First-principles data

tetragonal In₂PdZr (No. 123) | r2SCAN (remark: metallic, and in good metals electrons carry most of the heat) | carrier thermal conductivity at 300 K according to the Wiedemann–Franz law: 51 W/(m·K) | B/G: 2.36 | longitudinal elastic wave velocity (vl): 4.47 km s⁻¹ | transverse acoustic velocity: 2.32 km s⁻¹ | average sound velocity: 2.60 km s⁻¹ | θD: 287 K | κ_min: 0.70 W/(m·K)
D019 Ir₃Mo | r2SCAN (remark: metallic, and in good metals electrons carry most of the heat) | carrier thermal conductivity at 300 K according to the Wiedemann–Franz law: 50 W/(m·K) | B/G: 1.81 | longitudinal elastic wave velocity (vl): 5.73 km s⁻¹ | transverse acoustic velocity: 3.23 km s⁻¹ | average sound velocity: 3.60 km s⁻¹ | θD: 440 K | κ_min: 1.1 W/(m·K)
ZrRuSb (F-43m) | r2SCAN (remark: metallic, and in good metals electrons carry most of the heat) | carrier thermal conductivity at 300 K according to the Wiedemann–Franz law: 12 W/(m·K) | B/G: 2.99 | longitudinal elastic wave velocity (vl): 5.08 km s⁻¹ | transverse acoustic velocity: 2.44 km s⁻¹ | average sound velocity: 2.75 km s⁻¹ | θD: 296 K | κ_min: 0.73 W/(m·K)
NiPd (C2/m) | r2SCAN (remark: metallic, and in good metals electrons carry most of the heat) | electronic thermal conductivity at 300 K from the Wiedemann–Franz law (PBEsol): 250 W/(m·K) | B/G: 3.01 | longitudinal elastic wave velocity (vl): 5.07 km s⁻¹ | transverse acoustic velocity: 2.44 km s⁻¹ | average sound velocity: 2.74 km s⁻¹ | θD: 348 K | κ_min: 1.0 W/(m·K)
tetragonal AsLaRu₂Si (No. 107) | r2SCAN (remark: metallic, and in good metals electrons carry most of the heat) | carrier thermal conductivity at 300 K according to the Wiedemann–Franz law: 29 W/(m·K) | B/G: 1.54 | longitudinal elastic wave velocity (vl): 5.44 km s⁻¹ | transverse acoustic velocity: 3.21 km s⁻¹ | average sound velocity: 3.55 km s⁻¹ | θD: 402 K | κ_min: 0.95 W/(m·K)
cubic In₂LiRh (No. 225) | r2SCAN (remark: metallic, and in good metals electrons carry most of the heat) | carrier thermal conductivity at 300 K according to the Wiedemann–Franz law: 84 W/(m·K) | B/G: 2.51 | longitudinal elastic wave velocity (vl): 4.36 km s⁻¹ | transverse acoustic velocity: 2.22 km s⁻¹ | average sound velocity: 2.49 km s⁻¹ | θD: 289 K | κ_min: 0.74 W/(m·K)
orthorhombic Mo₃RhTi₄ (No. 47) | r2SCAN (remark: metallic, and in good metals electrons carry most of the heat) | carrier thermal conductivity at 300 K according to the Wiedemann–Franz law: 24 W/(m·K) | B/G: 4.70 | longitudinal elastic wave velocity (vl): 5.55 km s⁻¹ | transverse acoustic velocity: 2.26 km s⁻¹ | average sound velocity: 2.56 km s⁻¹ | θD: 306 K | κ_min: 0.91 W/(m·K)
orthorhombic titanium diphosphide (TiP₂) (No. 62) | r2SCAN (remark: metallic, and in good metals electrons carry most of the heat) | carrier thermal conductivity at 300 K according to the Wiedemann–Franz law: 15 W/(m·K) | B/G: 1.43 | longitudinal elastic wave velocity (vl): 7.86 km s⁻¹ | transverse acoustic velocity: 4.73 km s⁻¹ | average sound velocity: 5.23 km s⁻¹ | θD: 642 K | κ_min: 1.6 W/(m·K)
orthorhombic Al₂HfZr (No. 38) | r2SCAN (remark: metallic, and in good metals electrons carry most of the heat) | carrier thermal conductivity at 300 K according to the Wiedemann–Franz law: 27 W/(m·K) | B/G: 1.53 | longitudinal elastic wave velocity (vl): 5.66 km s⁻¹ | transverse acoustic velocity: 3.34 km s⁻¹ | average sound velocity: 3.70 km s⁻¹ | θD: 412 K | κ_min: 0.96 W/(m·K)
cubic Ga₂Ni₆Tm₃ (No. 229) | r2SCAN (remark: metallic, and in good metals electrons carry most of the heat) | carrier thermal conductivity at 300 K according to the Wiedemann–Franz law: 9.7 W/(m·K) | B/G: 1.87 | longitudinal elastic wave velocity (vl): 4.52 km s⁻¹ | transverse acoustic velocity: 2.52 km s⁻¹ | average sound velocity: 2.81 km s⁻¹ | θD: 337 K | κ_min: 0.87 W/(m·K)
tetragonal Co₂Si₂Tb (No. 139) | r2SCAN (remark: metallic, and in good metals electrons carry most of the heat) | carrier thermal conductivity at 300 K according to the Wiedemann–Franz law: 56 W/(m·K) | B/G: 1.46 | longitudinal elastic wave velocity (vl): 6.30 km s⁻¹ | transverse acoustic velocity: 3.77 km s⁻¹ | average sound velocity: 4.17 km s⁻¹ | θD: 510 K | κ_min: 1.3 W/(m·K)
hexagonal C₂GaPTa₄ (No. 187) | r2SCAN (remark: metallic, and in good metals electrons carry most of the heat) | carrier thermal conductivity at 300 K according to the Wiedemann–Franz law: 35 W/(m·K) | B/G: 1.67 | longitudinal elastic wave velocity (vl): 5.61 km s⁻¹ | transverse acoustic velocity: 3.24 km s⁻¹ | average sound velocity: 3.59 km s⁻¹ | θD: 445 K | κ_min: 1.2 W/(m·K)
cubic InOSc₃ (No. 221) | r2SCAN (remark: metallic, and in good metals electrons carry most of the heat) | carrier thermal conductivity at 300 K according to the Wiedemann–Franz law: 22 W/(m·K) | B/G: 1.55 | longitudinal elastic wave velocity (vl): 6.23 km s⁻¹ | transverse acoustic velocity: 3.67 km s⁻¹ | average sound velocity: 4.07 km s⁻¹ | θD: 467 K | κ_min: 1.1 W/(m·K)
hexagonal CuLa₂Si₂Zn (No. 187) | r2SCAN (remark: metallic, and in good metals electrons carry most of the heat) | carrier thermal conductivity at 300 K according to the Wiedemann–Franz law: 6.1 W/(m·K) | B/G: 1.63 | longitudinal elastic wave velocity (vl): 5.09 km s⁻¹ | transverse acoustic velocity: 2.95 km s⁻¹ | average sound velocity: 3.28 km s⁻¹ | θD: 348 K | κ_min: 0.78 W/(m·K)
tetragonal Mo₂NbW₅ (No. 139) | r2SCAN (remark: metallic, and in good metals electrons carry most of the heat) | carrier thermal conductivity at 300 K according to the Wiedemann–Franz law: 160 W/(m·K) | B/G: 2.13 | longitudinal elastic wave velocity (vl): 5.51 km s⁻¹ | transverse acoustic velocity: 2.96 km s⁻¹ | average sound velocity: 3.31 km s⁻¹ | θD: 390 K | κ_min: 1.0 W/(m·K)
rhombohedral Ca₂GePd₃ (No. 166) | r2SCAN (remark: metallic, and in good metals electrons carry most of the heat) | carrier thermal conductivity at 300 K according to the Wiedemann–Franz law: 55 W/(m·K) | B/G: 2.77 | longitudinal elastic wave velocity (vl): 4.59 km s⁻¹ | transverse acoustic velocity: 2.26 km s⁻¹ | average sound velocity: 2.54 km s⁻¹ | θD: 285 K | κ_min: 0.72 W/(m·K)
orthorhombic Cu₄GaLa (No. 65) | r2SCAN (remark: metallic, and in good metals electrons carry most of the heat) | carrier thermal conductivity at 300 K according to the Wiedemann–Franz law: 37 W/(m·K) | B/G: 2.52 | longitudinal elastic wave velocity (vl): 4.52 km s⁻¹ | transverse acoustic velocity: 2.30 km s⁻¹ | average sound velocity: 2.58 km s⁻¹ | θD: 304 K | κ_min: 0.80 W/(m·K)
tetragonal N₅Ta₄ (No. 87) | r2SCAN (remark: metallic, and in good metals electrons carry most of the heat) | carrier thermal conductivity at 300 K according to the Wiedemann–Franz law: 9.4 W/(m·K) | B/G: 1.72 | longitudinal elastic wave velocity (vl): 6.51 km s⁻¹ | transverse acoustic velocity: 3.72 km s⁻¹ | average sound velocity: 4.14 km s⁻¹ | θD: 551 K | κ_min: 1.6 W/(m·K)
trigonal GeNi₂Zn₂ (No. 164) | r2SCAN (remark: metallic, and in good metals electrons carry most of the heat) | carrier thermal conductivity at 300 K according to the Wiedemann–Franz law: 78 W/(m·K) | B/G: 2.26 | longitudinal elastic wave velocity (vl): 5.28 km s⁻¹ | transverse acoustic velocity: 2.79 km s⁻¹ | average sound velocity: 3.11 km s⁻¹ | θD: 390 K | κ_min: 1.1 W/(m·K)
trigonal La₃Sb₂Te (No. 164) | r2SCAN+rVV10 (remark: metallic, and in good metals electrons carry most of the heat) | r²SCAN Wiedemann-Franz electronic thermal conductivity κel at 300 K: 28 W/(m·K) | B/G: 1.79 | longitudinal elastic wave velocity (vl): 4.00 km s⁻¹ | transverse acoustic velocity: 2.26 km s⁻¹ | average sound velocity: 2.52 km s⁻¹ | θD: 230 K | κ_min: 0.45 W/(m·K)
ScAg2Sn (P4/mmm) | r2SCAN (remark: metallic, and in good metals electrons carry most of the heat) | carrier thermal conductivity at 300 K according to the Wiedemann–Franz law: 46 W/(m·K) | B/G: 2.46 | longitudinal elastic wave velocity (vl): 4.11 km s⁻¹ | transverse acoustic velocity: 2.11 km s⁻¹ | average sound velocity: 2.36 km s⁻¹ | θD: 259 K | κ_min: 0.63 W/(m·K)
Ba3Pd2Zn2 (Immm) | r2SCAN (remark: metallic, and in good metals electrons carry most of the heat) | carrier thermal conductivity at 300 K according to the Wiedemann–Franz law: 13 W/(m·K) | B/G: 2.29 | longitudinal elastic wave velocity (vl): 2.74 km s⁻¹ | transverse acoustic velocity: 1.44 km s⁻¹ | average sound velocity: 1.61 km s⁻¹ | θD: 154 K | κ_min: 0.32 W/(m·K)
Sc2ZnGa (Fm-3m) | r2SCAN (remark: metallic, and in good metals electrons carry most of the heat) | carrier thermal conductivity at 300 K according to the Wiedemann–Franz law: 32 W/(m·K) | B/G: 1.61 | longitudinal elastic wave velocity (vl): 5.53 km s⁻¹ | transverse acoustic velocity: 3.22 km s⁻¹ | average sound velocity: 3.57 km s⁻¹ | θD: 402 K | κ_min: 0.95 W/(m·K)
hexagonal RhTe₂Ti₆ (No. 189) | r2SCAN (remark: metallic, and in good metals electrons carry most of the heat) | carrier thermal conductivity at 300 K according to the Wiedemann–Franz law: 8.9 W/(m·K) | B/G: 2.20 | longitudinal elastic wave velocity (vl): 5.63 km s⁻¹ | transverse acoustic velocity: 2.99 km s⁻¹ | average sound velocity: 3.35 km s⁻¹ | θD: 381 K | κ_min: 0.95 W/(m·K)
rhombohedral CuIr₃ (No. 166) | r2SCAN (remark: metallic, and in good metals electrons carry most of the heat) | carrier thermal conductivity at 300 K according to the Wiedemann–Franz law: 110 W/(m·K) | B/G: 1.87 | longitudinal elastic wave velocity (vl): 5.24 km s⁻¹ | transverse acoustic velocity: 2.93 km s⁻¹ | average sound velocity: 3.26 km s⁻¹ | θD: 406 K | κ_min: 1.1 W/(m·K)
cubic In₂Mg₆N (No. 225) | r2SCAN (remark: metallic, and in good metals electrons carry most of the heat) | carrier thermal conductivity at 300 K according to the Wiedemann–Franz law: 49 W/(m·K) | B/G: 2.37 | longitudinal elastic wave velocity (vl): 4.80 km s⁻¹ | transverse acoustic velocity: 2.50 km s⁻¹ | average sound velocity: 2.79 km s⁻¹ | θD: 311 K | κ_min: 0.76 W/(m·K)
Sc2Pd3Sn2 (R3m) | r2SCAN (remark: metallic, and in good metals electrons carry most of the heat) | carrier thermal conductivity at 300 K according to the Wiedemann–Franz law: 11 W/(m·K) | B/G: 3.21 | longitudinal elastic wave velocity (vl): 4.56 km s⁻¹ | transverse acoustic velocity: 2.14 km s⁻¹ | average sound velocity: 2.41 km s⁻¹ | θD: 268 K | κ_min: 0.69 W/(m·K)
tetragonal RuSi₂Zr₂ (No. 127) | r2SCAN (remark: metallic, and in good metals electrons carry most of the heat) | carrier thermal conductivity at 300 K according to the Wiedemann–Franz law: 14 W/(m·K) | B/G: 1.96 | longitudinal elastic wave velocity (vl): 6.64 km s⁻¹ | transverse acoustic velocity: 3.66 km s⁻¹ | average sound velocity: 4.08 km s⁻¹ | θD: 475 K | κ_min: 1.2 W/(m·K)
cubic CrIr₃ (No. 221) | r2SCAN (remark: metallic, and in good metals electrons carry most of the heat) | electronic thermal conductivity at 300 K from the Wiedemann–Franz law (PBEsol): 87 W/(m·K) | B/G: 1.44 | longitudinal elastic wave velocity (vl): 5.66 km s⁻¹ | transverse acoustic velocity: 3.40 km s⁻¹ | average sound velocity: 3.76 km s⁻¹ | θD: 467 K | κ_min: 1.2 W/(m·K)
tetragonal GaY₃Zn₂ (No. 123) | r2SCAN (remark: metallic, and in good metals electrons carry most of the heat) | carrier thermal conductivity at 300 K according to the Wiedemann–Franz law: 16 W/(m·K) | B/G: 1.66 | longitudinal elastic wave velocity (vl): 4.61 km s⁻¹ | transverse acoustic velocity: 2.67 km s⁻¹ | average sound velocity: 2.96 km s⁻¹ | θD: 311 K | κ_min: 0.69 W/(m·K)
orthorhombic NiOZr₃ (No. 63) | r2SCAN (remark: metallic, and in good metals electrons carry most of the heat) | carrier thermal conductivity at 300 K according to the Wiedemann–Franz law: 11 W/(m·K) | B/G: 2.16 | longitudinal elastic wave velocity (vl): 6.02 km s⁻¹ | transverse acoustic velocity: 3.22 km s⁻¹ | average sound velocity: 3.60 km s⁻¹ | θD: 425 K | κ_min: 1.1 W/(m·K)
tetragonal LaMnSi (No. 129) | r2SCAN (remark: metallic, and in good metals electrons carry most of the heat) | electronic thermal conductivity at 300 K from the Wiedemann–Franz law (PBEsol): 3.3 W/(m·K) | B/G: 1.50 | longitudinal elastic wave velocity (vl): 4.56 km s⁻¹ | transverse acoustic velocity: 2.71 km s⁻¹ | average sound velocity: 3.00 km s⁻¹ | θD: 318 K | κ_min: 0.70 W/(m·K)